| crystal | symmetry | functional | remark | result |
|---|---|---|---|---|
| CsNdF4 | P4/mmm | HSE06 hybrid DFT | 4f levels left out | calculated band gap 7.87 eV |
| RbCu2Sc3Te6 | C2/m | r2SCAN+rVV10 | - | electrons per atom (filled shells, Rb 4p) 6.0; band centre from the valence band top (filled shells, Rb 4p) -12.34 eV; electrons per atom (filled shells, Cu 3d) 9.8; band centre from the valence band top (filled shells, Cu 3d) -2.80 eV; electrons per atom (filled shells, Sc 3d) 1.7; band centre from the valence band top (filled shells, Sc 3d) -2.81 eV |
| calcium lead telluride CaPb4Te5 | No. 139 | r2SCAN+rVV10 | - | electron mass (in the ab plane) 0.17 m_e; electron mass (along c) 1.2 m_e |
| EuINa2O6 | No. 14 | r2SCAN meta-GGA | - | mean Bader basin volume (Na) 8.4 Å³; mean Bader basin volume (Eu) 15.2 Å³; mean Bader basin volume (I) 8.3 Å³; mean Bader basin volume (O) 14.9 Å³ |